{"formula": "Ti2O3", "sg": "C2/m", "xc": "r2SCAN+U shifted to the HSE06 gap", "calculated energy difference ΔE (absorption onset minus band gap) [eV]": 0.23, "direct absorption edge (α = 10 μm⁻¹) [eV]": 2.37, "linear absorption coefficient (direct transitions, 589 nm) [per μm]": 0.88, "theoretical maximum power conversion efficiency of a 0.5 μm thick solar cell from direct absorption [%]": 19.1}